Calculated properties

According to SG4, calcium thioaluminate (I422) has a mean electron effective mass of 0.47 electron masses.
At the LDA level, Na4H4TeS3 (Cm) shows a mean electron effective mass of 0.26 electron masses.
At the rVV10 level, Li$_2$HfI$_6$ (P$\bar{3}$1m) (remark: doubtful) shows a mean electron effective mass of 2.02 electron masses.
According to TASK, Hf2PtS6 (P-3m1) has a mean electron effective mass of 0.62 electron masses.
According to BEEF-vdW, Zn3GaAlO6 (R3m) has a mean electron effective mass of 0.23 electron masses.
At the r2SCAN level, Ba3CaSe4 (Pm-3m) shows a mean electron effective mass of 0.42 electron masses.
At the r2SCAN level, Ag$_4$S$_3$O$_3$ (P1) (remark: doubtful: the gap is so narrow that the bands may be inverted) shows a mean electron effective mass of 1.21 electron masses.
At the rVV10 level, Te$_3$SeO$_8$ (Pm) shows a mean electron effective mass of 0.95 electron masses.
According to r2SCAN, Li$_6$As$_2$O$_6$SeS (R3) has a mean electron effective mass of 1.12 electron masses.
According to LDA, Cs$_2$CdGeS$_4$ (I$\bar{4}$) has a mean electron effective mass of 0.38 electron masses.
According to vdW-DF-cx, RbZnAs (P6$_3$/mmc) has a mean electron effective mass of 0.04 electron masses.
According to r2SCAN, FrYS2 (P63/mmc) has a mean electron effective mass of 0.49 electron masses.